First-principles data

Q: What does r2SCAN+D3(BJ) give for hexagonal KHBr2 (P6_3/mmc)?
A: The static relative permittivity is 7.